At the DFT (PBEsol) level, the band of the O-H stretch of weakly hydrogen-bonded OH bonded to Si (the 2nd highest in wavenumber of 3 such; one mode per cell) at the reacting site after the step O-H* + HfI4 → O-HfI3* + HI on (101) surface of α-cristobalite SiO2 with 4.9 Q³ silanols/nm² (1.6 nm² surface cell) (remark: such values missed their lab check in r2SCAN+rVV10; the product may have lower forms) shows a harm. freq. of 3471 1/cm.

At the r²SCAN+rVV10 level, the band of the C-C stretch of CH3 bonded to C (mixed with the rock of CH3 bonded to C; the highest in wavenumber of 3 such; one mode per cell) at the reacting site after the step Si-H* + Hf(NEtMe)4 → Si-Hf(NEtMe)3* + HNEtMe on 2×1-reconstructed (100) face of silicon with one hydrogen atom chemisorbed on every dimer atom (1.2 nm² surface cell) (remark: the product may have lower forms) shows a harm. freq. of 1073 1/cm.